Simulation summary

Ti4 cluster on Al(111), most stable configuration found, no reaction with the surface
functional: GGA-PBEsol
remark: the same calculation in r2SCAN+rVV10 missed its lab check
−E_form per atom of the adsorbed cluster, relative to isolated adatoms (positive = stable): 1.07 eV
energy cost of splitting off one atom as an isolated adatom: 1.17 eV
formation energy per atom with respect to bulk metal: 1.05 eV
Eb = (E_slab + n E_atom − E_cluster/slab)/n: 4.78 eV
E_frag (2 + 2 atoms, fragments adsorbed): 1.48 eV

supported Au_6 cluster on bare TiC(100), most stable configuration found, no reaction with the surface
functional: RPBE
remark: the same calculation in r2SCAN+rVV10 missed its lab check
−E_form per atom of the adsorbed cluster, relative to isolated adatoms (positive = stable): 0.64 eV
energy cost of splitting off one atom as an isolated adatom: 0.45 eV
formation energy per atom with respect to bulk metal: 0.29 eV
Eb = (E_slab + n E_atom − E_cluster/slab)/n: 2.17 eV
E_frag (4 + 2 atoms, fragments adsorbed): 0.77 eV
E_frag (3 + 3 atoms, fragments adsorbed): 0.12 eV

Ta2 cluster on Cu(111), most stable configuration found, no reaction with the surface
functional: RPBE
remark: the same calculation in r2SCAN+rVV10 missed its lab check
−E_form per atom of the adsorbed cluster, relative to isolated adatoms (positive = stable): 1.22 eV
energy cost of splitting off one atom as an isolated adatom: 2.43 eV
formation energy per atom with respect to bulk metal: 2.93 eV
Eb = (E_slab + n E_atom − E_cluster/slab)/n: 4.55 eV

Mg_3 cluster on graphene, most stable configuration found, no reaction with the surface
functional: GGA-PBEsol
remark: the same calculation in r2SCAN+rVV10 missed its lab check
−E_form per atom of the adsorbed cluster, relative to isolated adatoms (positive = stable): 0.22 eV
energy cost of splitting off one atom as an isolated adatom: 0.49 eV
formation energy per atom with respect to bulk metal: 1.44 eV
Eb = (E_slab + n E_atom − E_cluster/slab)/n: 0.28 eV

W_2/O-TiN(111) (full O layer on the next N sites), most stable configuration found, no reaction with the surface
functional: RPBE
remark: the same calculation in r2SCAN+rVV10 missed its lab check; rests on an intact structure that is metastable against reacting with the surface; an idealized termination
−E_form per atom of the adsorbed cluster, relative to isolated adatoms (positive = stable): 0.07 eV
energy cost of splitting off one atom as an isolated adatom: 0.14 eV
formation energy per atom with respect to bulk metal: 4.06 eV
Eb = (E_slab + n E_atom − E_cluster/slab)/n: 3.60 eV

supported cluster of 5 copper atoms on bare β-Si₃N₄(0001), most stable configuration found, no reaction with the surface
functional: rev-vdW-DF2
remark: the same calculation in r2SCAN+rVV10 missed its lab check; the program warned about an electronic state; the surface is metastable, as it has a lower form
−E_form per atom of the adsorbed cluster, relative to isolated adatoms (positive = stable): 0.30 eV
energy cost of splitting off one atom as an isolated adatom: 0.42 eV
formation energy per atom with respect to bulk metal: 0.18 eV
Eb = (E_slab + n E_atom − E_cluster/slab)/n: 3.42 eV
E_frag (3 + 2 atoms, fragments adsorbed): 0.60 eV

supported Ru_3 cluster on bare GaN(101̄0), most stable configuration found, no reaction with the surface
functional: r²SCAN+rVV10
remark: this method missed its lab check; the flat form isn't level
−E_form per atom of the adsorbed cluster, relative to isolated adatoms (positive = stable): 1.16 eV
energy cost of splitting off one atom as an isolated adatom: 1.30 eV
formation energy per atom with respect to bulk metal: 2.52 eV
Eb = (E_slab + n E_atom − E_cluster/slab)/n: 4.15 eV

2-atom W cluster on H-passivated Si(110) with one H per surface Si atom, lowest-energy configuration found, surface reaction allowed
functional: rev-vdW-DF2
remark: the same calculation in r2SCAN+rVV10 missed its lab check; it reacts with the surface, and a lower structure may well be missing
−E_form per atom of the adsorbed cluster, relative to isolated adatoms (positive = stable): 0.28 eV
formation energy per atom with respect to bulk metal: 3.09 eV
Eb = (E_slab + n E_atom − E_cluster/slab)/n: 5.64 eV

a 3-atom Cu cluster on α-cristobalite SiO2(101) with 4.9 NH2 per nm², lowest form found, unreacted with the surface
functional: r²SCAN+rVV10
remark: this method missed its lab check; may include a change of the surface itself; the surface is metastable, as it has a lower form
−E_form per atom of the adsorbed cluster, relative to isolated adatoms (positive = stable): 1.08 eV
energy cost of splitting off one atom as an isolated adatom: 1.25 eV
formation energy per atom with respect to bulk metal: 1.99 eV
Eb = (E_slab + n E_atom − E_cluster/slab)/n: 2.15 eV

a 6-atom Mg cluster on bare α-Al2O3(0001), lowest form found, unreacted with the surface
functional: r²SCAN+rVV10
remark: this method missed its lab check; the flat form isn't level
−E_form per atom of the adsorbed cluster, relative to isolated adatoms (positive = stable): 0.16 eV
energy cost of splitting off one atom as an isolated adatom: 0.10 eV
formation energy per atom with respect to bulk metal: -0.04 eV
Eb = (E_slab + n E_atom − E_cluster/slab)/n: 1.86 eV
E_frag (4 + 2 atoms, fragments adsorbed): 0.78 eV
E_frag (3 + 3 atoms, fragments adsorbed): -0.11 eV

Pd2 cluster adsorbed on the clean (1̄11) surface of monoclinic HfO₂, most stable configuration found, no reaction with the surface
functional: HSE06+D3(BJ)//r²SCAN+rVV10
remark: the same calculation in r2SCAN+rVV10 missed its lab check
−E_form per atom of the adsorbed cluster, relative to isolated adatoms (positive = stable): 0.05 eV
energy cost of splitting off one atom as an isolated adatom: 0.10 eV
Eb = (E_slab + n E_atom − E_cluster/slab)/n: 1.96 eV

3-atom Ag cluster on bare NiSi(010), in the setting Pnma, whose b is the shortest axis, lowest-energy configuration found, surface reaction allowed
functional: RPBE
remark: the same calculation in r2SCAN+rVV10 missed its lab check; it reacts with the surface, and a lower structure may well be missing; the thin slab distorts; the surface is metastable, as it has a lower form
−E_form per atom of the adsorbed cluster, relative to isolated adatoms (positive = stable): 0.01 eV
formation energy per atom with respect to bulk metal: -0.17 eV
Eb = (E_slab + n E_atom − E_cluster/slab)/n: 2.19 eV

a 5-atom Au cluster on monolayer MoS2, lowest form found, unreacted with the surface
functional: rev-vdW-DF2
remark: the same calculation in r2SCAN+rVV10 missed its lab check
−E_form per atom of the adsorbed cluster, relative to isolated adatoms (positive = stable): 1.22 eV
energy cost of splitting off one atom as an isolated adatom: 1.28 eV
formation energy per atom with respect to bulk metal: 1.24 eV
Eb = (E_slab + n E_atom − E_cluster/slab)/n: 2.13 eV
E_frag (3 + 2 atoms, fragments adsorbed): 1.26 eV

Ru2 cluster on Ir(111), most stable configuration found, no reaction with the surface
functional: r²SCAN+rVV10
remark: this method missed its lab check
−E_form per atom of the adsorbed cluster, relative to isolated adatoms (positive = stable): 0.16 eV
energy cost of splitting off one atom as an isolated adatom: 0.32 eV
formation energy per atom with respect to bulk metal: 1.56 eV
Eb = (E_slab + n E_atom − E_cluster/slab)/n: 5.11 eV

Au4 cluster on Ti(0001), most stable configuration found, no reaction with the surface
functional: GGA-PBEsol
remark: the same calculation in r2SCAN+rVV10 missed its lab check; the program warned about an electronic state; the slab's magnetism may be an artefact
−E_form per atom of the adsorbed cluster, relative to isolated adatoms (positive = stable): -0.02 eV
energy cost of splitting off one atom as an isolated adatom: -0.03 eV
formation energy per atom with respect to bulk metal: -0.94 eV
Eb = (E_slab + n E_atom − E_cluster/slab)/n: 4.68 eV
E_frag (2 + 2 atoms, fragments adsorbed): 0.03 eV

supported Mn_5 cluster on bare AlN(101̄0), most stable configuration found, no reaction with the surface
functional: rev-vdW-DF2
remark: the same calculation in r2SCAN+rVV10 missed its lab check
−E_form per atom of the adsorbed cluster, relative to isolated adatoms (positive = stable): 0.60 eV
energy cost of splitting off one atom as an isolated adatom: 1.25 eV
Eb = (E_slab + n E_atom − E_cluster/slab)/n: 2.70 eV
E_frag (3 + 2 atoms, fragments adsorbed): 1.44 eV

Ti_6 cluster supported on a WS₂ monolayer, most stable configuration found, no reaction with the surface
functional: r²SCAN+rVV10
remark: this method missed its lab check; rests on an intact structure that is metastable against reacting with the surface
−E_form per atom of the adsorbed cluster, relative to isolated adatoms (positive = stable): 1.42 eV
energy cost of splitting off one atom as an isolated adatom: 1.89 eV
formation energy per atom with respect to bulk metal: 1.60 eV
Eb = (E_slab + n E_atom − E_cluster/slab)/n: 3.28 eV
E_frag (4 + 2 atoms, fragments adsorbed): 2.41 eV
E_frag (3 + 3 atoms, fragments adsorbed): 0.80 eV

a 5-atom Mo cluster on bare rutile TiO2(110), lowest form found, unreacted with the surface
functional: GGA-PBEsol
remark: the same calculation in r2SCAN+rVV10 missed its lab check; depends on the slab's thickness
−E_form per atom of the adsorbed cluster, relative to isolated adatoms (positive = stable): 2.03 eV
energy cost of splitting off one atom as an isolated adatom: 3.07 eV
formation energy per atom with respect to bulk metal: 1.92 eV
Eb = (E_slab + n E_atom − E_cluster/slab)/n: 5.20 eV
E_frag (3 + 2 atoms, fragments adsorbed): 3.99 eV

Ru_5 on clean W-terminated WC(0001), most stable configuration found, no reaction with the surface
functional: GGA-PBEsol
remark: the same calculation in r2SCAN+rVV10 missed its lab check
−E_form per atom of the adsorbed cluster, relative to isolated adatoms (positive = stable): 0.35 eV
formation energy per atom with respect to bulk metal: 0.39 eV
Eb = (E_slab + n E_atom − E_cluster/slab)/n: 7.37 eV
E_frag (3 + 2 atoms, fragments adsorbed): 0.88 eV

Mo_4 on monolayer h-BN, most stable configuration found, no reaction with the surface
functional: HSE06+D3(BJ)//r²SCAN+rVV10
remark: the same calculation in r2SCAN+rVV10 missed its lab check
−E_form per atom of the adsorbed cluster, relative to isolated adatoms (positive = stable): 1.82 eV
Eb = (E_slab + n E_atom − E_cluster/slab)/n: 2.20 eV
E_frag (2 + 2 atoms, fragments adsorbed): 2.67 eV

Cu_3 cluster on the clean wurtzite ZnO(101̄0) surface, most stable configuration found, no reaction with the surface
functional: GGA-PBEsol
remark: the same calculation in r2SCAN+rVV10 missed its lab check
−E_form per atom of the adsorbed cluster, relative to isolated adatoms (positive = stable): 0.81 eV
energy cost of splitting off one atom as an isolated adatom: 1.11 eV
formation energy per atom with respect to bulk metal: 1.34 eV
Eb = (E_slab + n E_atom − E_cluster/slab)/n: 2.73 eV

a 4-atom Mo cluster on θ-TaN(0001), with a full layer of NH in the places of the next N, lowest form found, unreacted with the surface
functional: r²SCAN+rVV10
remark: this method missed its lab check; rests on an intact structure that is metastable against reacting with the surface; the program warned about an electronic state; the slab's magnetism may be an artefact; an idealized termination
−E_form per atom of the adsorbed cluster, relative to isolated adatoms (positive = stable): 0.66 eV
energy cost of splitting off one atom as an isolated adatom: 1.04 eV
formation energy per atom with respect to bulk metal: 2.57 eV
Eb = (E_slab + n E_atom − E_cluster/slab)/n: 3.42 eV
E_frag (2 + 2 atoms, fragments adsorbed): 2.26 eV

a 3-atom Mo cluster on Mo(110), with half a layer of O in threefold hollows (2×1), lowest form found, including any reaction with the surface
functional: r²SCAN+rVV10
remark: this method missed its lab check; it reacts with the surface, and a lower structure may well be missing
−E_form per atom of the adsorbed cluster, relative to isolated adatoms (positive = stable): 1.27 eV
formation energy per atom with respect to bulk metal: 1.03 eV
Eb = (E_slab + n E_atom − E_cluster/slab)/n: 4.96 eV

Ir_3 supported on bare W₂N(001) with the tetragonal β-Mo₂N structure, lowest-energy configuration found, surface reaction allowed
functional: GGA-PBEsol
remark: the same calculation in r2SCAN+rVV10 missed its lab check; it reacts with the surface, and a lower structure may well be missing; the surface is metastable, as it has a lower form
−E_form per atom of the adsorbed cluster, relative to isolated adatoms (positive = stable): 0.19 eV
formation energy per atom with respect to bulk metal: -0.08 eV
Eb = (E_slab + n E_atom − E_cluster/slab)/n: 8.46 eV

a 2-atom Co cluster on Si0.5Ge0.5(100)-(2×1), with one H on each dimer atom, lowest form found, including any reaction with the surface
functional: GGA-PBEsol
remark: the same calculation in r2SCAN+rVV10 missed its lab check; an atom lies within the surface; includes the cost of raising sunken adatoms to the surface; it reacts with the surface, and a lower structure may well be missing
−E_form per atom of the adsorbed cluster, relative to isolated adatoms (positive = stable): 0.31 eV

adsorbed Ag6 cluster on fully H-capped 4H-SiC(0001) (one Si–H bond per top-layer Si), most stable configuration found, no reaction with the surface
functional: r²SCAN+rVV10
remark: this method missed its lab check; a larger cell may hold a lower, longer shape
−E_form per atom of the adsorbed cluster, relative to isolated adatoms (positive = stable): 1.38 eV
energy cost of splitting off one atom as an isolated adatom: 2.26 eV
formation energy per atom with respect to bulk metal: 1.42 eV
Eb = (E_slab + n E_atom − E_cluster/slab)/n: 1.75 eV
E_frag (4 + 2 atoms, fragments adsorbed): 2.10 eV
E_frag (3 + 3 atoms, fragments adsorbed): 2.88 eV

a 6-atom Ir cluster on Ag(111), lowest form found, unreacted with the surface
functional: GGA-PBEsol
remark: the same calculation in r2SCAN+rVV10 missed its lab check
−E_form per atom of the adsorbed cluster, relative to isolated adatoms (positive = stable): 2.31 eV
formation energy per atom with respect to bulk metal: 2.21 eV
Eb = (E_slab + n E_atom − E_cluster/slab)/n: 6.17 eV
E_frag (4 + 2 atoms, fragments adsorbed): 3.80 eV
E_frag (3 + 3 atoms, fragments adsorbed): 4.43 eV

Cu_2 cluster supported on a MoSe₂ monolayer, most stable configuration found, no reaction with the surface
functional: HSE06+D3(BJ)//r²SCAN+rVV10
remark: the same calculation in r2SCAN+rVV10 missed its lab check
−E_form per atom of the adsorbed cluster, relative to isolated adatoms (positive = stable): 0.28 eV
energy cost of splitting off one atom as an isolated adatom: 0.57 eV
Eb = (E_slab + n E_atom − E_cluster/slab)/n: 1.67 eV

Ag3 cluster on Pt(111), most stable configuration found, no reaction with the surface
functional: RPBE
remark: the same calculation in r2SCAN+rVV10 missed its lab check
−E_form per atom of the adsorbed cluster, relative to isolated adatoms (positive = stable): 0.01 eV
energy cost of splitting off one atom as an isolated adatom: 0.06 eV
formation energy per atom with respect to bulk metal: -0.11 eV
Eb = (E_slab + n E_atom − E_cluster/slab)/n: 2.12 eV

In_5 cluster supported on a WSe₂ monolayer, most stable configuration found, no reaction with the surface
functional: GGA-PBEsol
remark: the same calculation in r2SCAN+rVV10 missed its lab check; a larger cell may hold a lower, longer shape
−E_form per atom of the adsorbed cluster, relative to isolated adatoms (positive = stable): 0.80 eV
energy cost of splitting off one atom as an isolated adatom: 0.90 eV
Eb = (E_slab + n E_atom − E_cluster/slab)/n: 1.77 eV
E_frag (3 + 2 atoms, fragments adsorbed): 1.93 eV

Ru_3/(2×1)-O/W(110) (θ_O = 0.5 ML, O at 3-fold hollow sites), lowest-energy configuration found, surface reaction allowed
functional: RPBE
remark: the same calculation in r2SCAN+rVV10 missed its lab check; it reacts with the surface, and a lower structure may well be missing
−E_form per atom of the adsorbed cluster, relative to isolated adatoms (positive = stable): 0.68 eV
formation energy per atom with respect to bulk metal: 0.87 eV
Eb = (E_slab + n E_atom − E_cluster/slab)/n: 5.11 eV

supported Rh_3 cluster on bare InP(110), lowest-energy configuration found, surface reaction allowed
functional: GGA-PBEsol
remark: the same calculation in r2SCAN+rVV10 missed its lab check; an atom lies within the surface; it reacts with the surface, and a lower structure may well be missing
−E_form per atom of the adsorbed cluster, relative to isolated adatoms (positive = stable): 1.05 eV
formation energy per atom with respect to bulk metal: 0.30 eV
Eb = (E_slab + n E_atom − E_cluster/slab)/n: 6.38 eV